Calculated properties

Within PBEsol, In4AlP4Sb (space group Imm2) is found to have a median photon energy hν for optical transitions of 3.769 eV. ZrAl3-type Pd$_3$In (uniaxial [001] strain of +1.5%, laterally clamped) was studied in r2SCAN-L (remark: doubtful: the average over energy may be far from the value at the Fermi level itself, and can even change the other way), where its DOS near E$_F$ (about ±0.2 eV) equals 0.362 states/eV per atom.